Computed values

SnPt2Y2 (Immm, orthorhombic)
functional: PBEsol
remark: without LO-TO splitting
highest phonon wavenumber at q = 0 (without LO–TO splitting): 189 cm⁻¹

L12 AgPt3 (Pm-3m, cubic), (001) biaxial strain, ε = +1.6%
functional: EAM (force field)
remark: without LO-TO splitting
highest phonon wavenumber at q = 0 (without LO–TO splitting): 185 cm⁻¹

Mg2PbHg3Se3Te3 (Cm)
functional: PET-MAD-S 1.6 (machine-learned potential)
remark: without LO-TO splitting
highest phonon wavenumber at q = 0 (without LO–TO splitting): 272 cm⁻¹

HfSSe (P3m1, trigonal), (0001) biaxial strain, ε = -2%
functional: r2SCAN+D3(BJ)
remark: without LO-TO splitting
highest phonon wavenumber at q = 0 (without LO–TO splitting): 334 cm⁻¹

PbHgCu2S4 (I-42m, tetragonal), (001) biaxial strain, ε = -1%
functional: r2SCAN
remark: without LO-TO splitting
highest phonon wavenumber at q = 0 (without LO–TO splitting): 297 cm⁻¹

Ga3Al3B2P8 (R3m)
functional: PET-MAD-S 1.6 (machine-learned potential)
remark: without LO-TO splitting
highest phonon wavenumber at q = 0 (without LO–TO splitting): 750 cm⁻¹

CaF2-type Ga2Pt
functional: SevenNet-0 (machine-learned potential)
remark: without LO-TO splitting
highest phonon wavenumber at q = 0 (without LO–TO splitting): 135 cm⁻¹

ZnRuTi2 (P4/mmm, tetragonal), ε_[001] = -1%, uniaxial
functional: PET-OMAD-S (machine-learned potential)
remark: without LO-TO splitting
highest phonon wavenumber at q = 0 (without LO–TO splitting): 296 cm⁻¹

CuLaOS (P4/nmm, tetragonal)
functional: PBEsol
remark: without LO-TO splitting
highest phonon wavenumber at q = 0 (without LO–TO splitting): 464 cm⁻¹

CdLi2F6 (Fm-3m, cubic)
functional: PET-MAD-S 1.6 (machine-learned potential)
remark: without LO-TO splitting
highest phonon wavenumber at q = 0 (without LO–TO splitting): 526 cm⁻¹

ordered Hg0.25Mg0.75S (P-4m2, tetragonal)
functional: PET-OMAD-S (machine-learned potential)
remark: without LO-TO splitting
highest phonon wavenumber at q = 0 (without LO–TO splitting): 377 cm⁻¹

InSc3Sr2O8 (Cm, monoclinic), (100) biaxial strain, ε = +2.25%
functional: HSE06
remark: without LO-TO splitting
highest phonon wavenumber at q = 0 (without LO–TO splitting): 633 cm⁻¹